Calculated properties

* Nb [Im3̄m], B diffusing interstitially: RPBE + harmonic transition-state theory on rescaled r2SCAN geometries and vibrations (remark: the same calculation in r2SCAN missed its lab check on diffusivities) log10 diffusivity (m²/s, T = 100 °C) -18.2, log10 diffusivity (m²/s, T = 400 °C) -13.0, log10 diffusivity (m²/s, T = 800 °C) -10.6, activation energy for diffusion from the Arrhenius slope at 400 °C 0.86 eV, log10 D0 (D0 in m²/s, T = 400 °C) -6.6
* TaN [P6̄2m], O diffusing interstitially, on the way O takes a site of N and pushes that atom out, in the slowest direction, along [001]: r2SCAN+rVV10 + harmonic transition-state theory on rescaled r2SCAN geometries and vibrations (remark: not checked against measurements; a lower path may have been missed) log10 diffusivity (m²/s, T = 100 °C) -73.2, log10 diffusivity (m²/s, T = 400 °C) -42.9, log10 diffusivity (m²/s, T = 800 °C) -28.8, activation energy for diffusion from the Arrhenius slope at 400 °C 5.04 eV, log10 D0 (D0 in m²/s, T = 400 °C) -5.2
* NbAl3 [I4/mmm], P migration by the interstitial mechanism, in the slowest direction, along [001]: PBEsol + harmonic transition-state theory on rescaled r2SCAN geometries and vibrations (remark: not checked against measurements; most of the impurity would be trapped at vacancies, so a measured diffusivity would be lower) log10 diffusivity (m²/s, T = 100 °C) -16.8, log10 diffusivity (m²/s, T = 400 °C) -11.8, log10 diffusivity (m²/s, T = 800 °C) -9.6, activation energy for diffusion from the Arrhenius slope at 400 °C 0.81 eV, log10 D0 (D0 in m²/s, T = 400 °C) -5.7
* TiC [Fm-3m], Cl migration by the interstitial mechanism, at rest Cl takes a site of C and pushes that atom out: PBEsol + harmonic transition-state theory on rescaled r2SCAN geometries and vibrations (remark: not checked against measurements; the lowest interstitial has a host atom off its site, which may take a high barrier to reach; the small cell strains the saddle, raising its energy; a lower path may have been missed; most of the impurity would be trapped at vacancies, so a measured diffusivity would be lower) log10 diffusivity (m²/s, T = 100 °C) -81.9, log10 diffusivity (m²/s, T = 400 °C) -48.2, log10 diffusivity (m²/s, T = 800 °C) -32.5, activation energy for diffusion from the Arrhenius slope at 400 °C 5.60 eV, log10 D0 (D0 in m²/s, T = 400 °C) -6.2
* TiRu [Pm3̄m], Cl diffusing interstitially: RPBE + harmonic transition-state theory on rescaled r2SCAN geometries and vibrations (remark: not checked against measurements; most of the impurity would be trapped at vacancies, so a measured diffusivity would be lower) log10 diffusivity (m²/s, T = 100 °C) -21.6, log10 diffusivity (m²/s, T = 400 °C) -14.8, log10 diffusivity (m²/s, T = 800 °C) -11.6, activation energy for diffusion from the Arrhenius slope at 400 °C 1.13 eV, log10 D0 (D0 in m²/s, T = 400 °C) -6.3
* added carbon atom in amorphous W₂N, mean over cells, no tunneling: RPBE + harmonic transition-state theory on rescaled r2SCAN geometries and vibrations (remark: not checked against measurements; the glass itself settled at a site, which makes this unsure; a most stable site has a host atom moved to another place, and a lower one may have been missed; for H in metallic glasses such barriers are mostly above the measured ones; a learned potential made the glass; may be off by several orders of magnitude) base-10 logarithm of the diffusivity in m²/s at 25 °C -54.5, base-10 logarithm of the diffusivity in m²/s at 100 °C -44.9, base-10 logarithm of the diffusivity in m²/s at 400 °C -27.8
* WC [P6̄m2], S diffusing interstitially, at rest S takes a site of C and pushes that atom out, in the slowest direction, along [001]: r2SCAN+rVV10 + harmonic transition-state theory on rescaled r2SCAN geometries and vibrations (remark: not checked against measurements; the small cell strains the saddle, raising its energy; a lower path may have been missed; most of the impurity would be trapped at vacancies, so a measured diffusivity would be lower) log10 diffusivity (m²/s, T = 100 °C) -76.0, log10 diffusivity (m²/s, T = 400 °C) -45.3, log10 diffusivity (m²/s, T = 800 °C) -31.1, activation energy for diffusion from the Arrhenius slope at 400 °C 5.10 eV, log10 D0 (D0 in m²/s, T = 400 °C) -7.1
* TaSi₂ [P6₂22], H diffusing interstitially, no tunneling, in the fastest direction, along [001]: RPBE + harmonic transition-state theory on rescaled r2SCAN geometries and vibrations (remark: not checked against measurements) log10 diffusivity (m²/s, T = 100 °C) -12.2, log10 diffusivity (m²/s, T = 400 °C) -9.3, log10 diffusivity (m²/s, T = 800 °C) -7.9, activation energy for diffusion from the Arrhenius slope at 400 °C 0.50 eV, log10 D0 (D0 in m²/s, T = 400 °C) -5.6
* RhSi [Pnma], Ar migration by the interstitial mechanism, at rest Ar takes a site of Si and pushes that atom out, in the fastest direction, along [010]: PBEsol + harmonic transition-state theory on rescaled r2SCAN geometries and vibrations (remark: not checked against measurements; the small cell strains the interstitial, raising its energy; the small cell strains the saddle, raising its energy; one saddle of the network is mostly a move of host atoms, with an assumed prefactor; a lower path may have been missed; most of the impurity would be trapped at vacancies, so a measured diffusivity would be lower) log10 diffusivity (m²/s, T = 100 °C) -28.0, log10 diffusivity (m²/s, T = 400 °C) -18.5, log10 diffusivity (m²/s, T = 800 °C) -14.1, activation energy for diffusion from the Arrhenius slope at 400 °C 1.57 eV, log10 D0 (D0 in m²/s, T = 400 °C) -6.8
* IrO2 [P42/mnm], S migration by the interstitial mechanism, at rest S takes a site of O and pushes that atom out, in the slowest direction, within the (001) plane: r2SCAN + harmonic transition-state theory (remark: not checked against measurements; most of the impurity would be trapped at vacancies, so a measured diffusivity would be lower) log10 diffusivity (m²/s, T = 100 °C) -35.8, log10 diffusivity (m²/s, T = 400 °C) -22.4, log10 diffusivity (m²/s, T = 800 °C) -16.2, activation energy for diffusion from the Arrhenius slope at 400 °C 2.22 eV, log10 D0 (D0 in m²/s, T = 400 °C) -5.8
* AlSc [Pm3̄m], He diffusing interstitially: r2SCAN + harmonic transition-state theory (remark: not checked against measurements; most of the impurity would be trapped at vacancies, so a measured diffusivity would be lower) log10 diffusivity (m²/s, T = 100 °C) -11.5, log10 diffusivity (m²/s, T = 400 °C) -9.1, log10 diffusivity (m²/s, T = 800 °C) -8.0, activation energy for diffusion from the Arrhenius slope at 400 °C 0.40 eV, log10 D0 (D0 in m²/s, T = 400 °C) -6.1
* IrSi [Pnma], S diffusing interstitially, on the way S takes a site of Si and pushes that atom out, in the fastest direction, along [001]: PBEsol + harmonic transition-state theory on rescaled r2SCAN geometries and vibrations (remark: not checked against measurements; one saddle of the network is mostly a move of host atoms, with an assumed prefactor; most of the impurity would be trapped at vacancies, so a measured diffusivity would be lower) log10 diffusivity (m²/s, T = 100 °C) -28.1, log10 diffusivity (m²/s, T = 400 °C) -18.2, log10 diffusivity (m²/s, T = 800 °C) -13.6, activation energy for diffusion from the Arrhenius slope at 400 °C 1.63 eV, log10 D0 (D0 in m²/s, T = 400 °C) -5.9
* MoN [Pnma], Cl diffusing interstitially, at rest Cl takes a site of N and pushes that atom out, in the slowest direction, along [001]: RPBE + harmonic transition-state theory on rescaled r2SCAN geometries and vibrations (remark: not checked against measurements; the small cell strains the interstitial, raising its energy; the small cell strains the saddle, raising its energy; an unconverged hop may be higher; a lower path may have been missed; most of the impurity would be trapped at vacancies, so a measured diffusivity would be lower) log10 diffusivity (m²/s, T = 100 °C) -70.1, log10 diffusivity (m²/s, T = 400 °C) -41.6, log10 diffusivity (m²/s, T = 800 °C) -28.5, activation energy for diffusion from the Arrhenius slope at 400 °C 4.72 eV, log10 D0 (D0 in m²/s, T = 400 °C) -6.3
* added oxygen atom in amorphous Ti₄₂Si₈N₅₀, mean over cells, no tunneling: RPBE + harmonic transition-state theory on rescaled r2SCAN geometries and vibrations (remark: not checked against measurements; the glass itself settled at a site, which makes this unsure; a saddle's energy may be too low, if the glass itself settled; a most stable site has a host atom moved to another place, and a lower one may have been missed; for H in metallic glasses such barriers are mostly above the measured ones; a learned potential made the glass; may be off by several orders of magnitude) base-10 logarithm of the diffusivity in m²/s at 25 °C -55.7, base-10 logarithm of the diffusivity in m²/s at 100 °C -45.8, base-10 logarithm of the diffusivity in m²/s at 400 °C -28.3
* TiSi2 [Cmcm], N migration by the interstitial mechanism, in the fastest direction, along [001]: r2SCAN + harmonic transition-state theory (remark: not checked against measurements; an unconverged hop may be higher) log10 diffusivity (m²/s, T = 100 °C) -20.8, log10 diffusivity (m²/s, T = 400 °C) -14.1, log10 diffusivity (m²/s, T = 800 °C) -11.0, activation energy for diffusion from the Arrhenius slope at 400 °C 1.11 eV, log10 D0 (D0 in m²/s, T = 400 °C) -5.8
* AlV₂C [P6₃/mmc], B diffusing interstitially, in the slowest direction, along [001]: PBEsol + harmonic transition-state theory on rescaled r2SCAN geometries and vibrations (remark: not checked against measurements; most of the impurity would be trapped at vacancies, so a measured diffusivity would be lower) log10 diffusivity (m²/s, T = 100 °C) -42.5, log10 diffusivity (m²/s, T = 400 °C) -26.1, log10 diffusivity (m²/s, T = 800 °C) -18.5, activation energy for diffusion from the Arrhenius slope at 400 °C 2.71 eV, log10 D0 (D0 in m²/s, T = 400 °C) -5.8